cubic Y2O3 (Ia-3), N_O by r²SCAN with HSE06 band edges => zero-phonon transition energy for electron capture by the q = 0 defect 3.19 eV, relaxation energy for electron capture in charge state 0 1.11 eV, average phonon energy for electron capture in charge state 0 51 meV, Huang–Rhys factor (lower bound) for electron capture in the 0 charge state 21.7, classical barrier for electron capture by multiphonon emission at a center of charge 0 0.98 eV, E_em (radiative e⁻ capture, initial charge 0) 2.09 eV
Tb3WO6(BO3) (P63), W on Tb's site by DD-RSH-CAM (remark: 4f levels left out) => (3+/2+) defect level above the top of the valence band 3.42 eV, (3+/2+) defect level below the bottom of the conduction band 2.77 eV, (2+/+) defect level above the top of the valence band 4.37 eV, (2+/+) defect level below the bottom of the conduction band 1.81 eV, (+/0) defect level above the top of the valence band 4.50 eV, (+/0) defect level below the bottom of the conduction band 1.69 eV
IrSiTe (P21/c), (001) surface, Te termination above Si, from the bulk band edges by hybrid DFT (HSE06) => ionization potential (IP) 5.45 eV
Cd4Te3S (Pmn21), (110) surface, ending in Te over Cd and Te, from the bulk band edges by r²SCAN+rVV10 => ionization potential (IP) 5.66 eV